Crystal & Space group & System & Theory & Remark & Result \\
\hline
reaction Al(CH3CH(CH2)CH3)(Cp)* → Al(CH3CH(CH2)CH3)* + (Cp)* on Al/Cu-terminated θ-CuAl2(101) & - & - & harmonic transition-state theory on optB88-vdW//rev-vdW-DF2 & the same calculation in rev-vdW-DF2 missed its lab check on barriers & log₁₀ of the forward rate constant k$_f$ (s⁻¹) at 200 °C 9.7; log₁₀ of the forward rate constant k$_f$ (s⁻¹) at 300 °C 10.2; log₁₀ of the forward rate constant k$_f$ (s⁻¹) at 400 °C 10.6; log10 of the backward rate constant in site⁻¹ s⁻¹ at 300 °C and unit coverages 9.9 \\
rhombohedral lanthanum aluminum oxide & R$\bar{3}$c, no. 167 & Rh$_{\mathrm{Al}}$ defect & DFT-r2SCAN & this charge state isn't settled & nearest-neighbor Rh-O distance (charge state +2) 1.92 Å; off-center distance of the Rh dopant, charge state +2 0.00 Å; nearest-neighbor Rh-O distance (charge state +1) 1.96 Å; off-center distance of the Rh dopant, charge state +1 0.00 Å; nearest-neighbor Rh-O distance (charge state 0) 2.01 Å; off-center distance of the Rh dopant, charge state 0 0.00 Å \\
a-In–Ga–Zn–O with cation ratio In:Ga:Zn = 3:2:1 & - & Ga atom (bonded to 4 O; 3.49 Å from the defect) at an O vacancy (charge 0; the missing O was bonded to 1 In, 2 Ga and 1 Zn; nearest metals Ga at 1.8 Å, In at 1.8 Å, Zn at 2.5 Å, Ga at 2.5 Å and Ga at 3.5 Å) & DFT-r2SCAN & such values missed their lab check; a learned potential made the glass & ⁷¹Ga quadrupole coupling constant (C_Q) 2.2 MHz; asymmetry η$_Q$ of the quadrupole coupling tensor 0.61 \\
Fe on Si's site near the interface of pseudomorphic Si0.75Ge0.25 on Si(001) & - & interface 1, 2.1 Å into Si$_{0.75}$Ge$_{0.25}$, 4×Si coordination & DFT-HSE06 & one site in one model & net spin moment of the cell at charge +1 3 μB; nearest-neighbor distance of the Fe atom, to Si, charge state +1 2.406 Å; intrinsic atomic orbital (IAO) partial charge of Fe in charge state +1 0.89 e; Hirshfeld spin population of the most spin-polarized atom, Fe, charge state +1 3.28 μB \\
interstitial H near the interface of amorphous Al2O3 on monolayer MoS2 & - & 0.4 Å into the monolayer MoS2 from interface 2, bonded to 1 S at charge +1, bonded to 1 S at charge -1, Fermi level at the VBM of monolayer MoS2, against H2 molecules & HISS & one site in one model; not checked against measurements & formation energy of the +1 charge state -0.17 eV; formation energy of the 0 charge state 1.38 eV; formation energy of the -1 charge state 3.27 eV \\
bulk solid phase of PdCl$_2$ & Pnnm & etch reaction PdCl2(s) + C2H6(g) → PdCl(C2H5)(g) + HCl(g) & HSE06-D3(BJ)//r2SCAN+rVV10 & only r2SCAN+rVV10 has a lab check's verdict & net reaction energy per atom removed 2.94 eV \\
bulk solid phase of SnF$_4$ & I4/mmm & etch reaction SnF4(s) + 3 Htfac(g) → SnF(tfac)3(g) + 3 HF(g) (tfac = trifluoroacetylacetonate) & rev-vdW-DF2//r2SCAN+rVV10 & only r2SCAN+rVV10 has a lab check's verdict & net reaction energy per atom removed 1.36 eV \\
non-crystalline Nb$_2$O$_5$ & - & reaction Nb-O + HBr → Nb-Br + H-O of one molecule with one Nb-O bond, host alone without the guest molecule, one representative 1.94 Å bond in a 166° Nb–O–Nb linkage, with 7 O ligands on the Nb to be attacked and 2 Nb on the leaving O & r2SCAN+rVV10 & a learned potential made the glass & net charge on the attacked Nb by Bader partitioning 2.83 e; q$_{Bader}$(leaving O) -1.12 e \\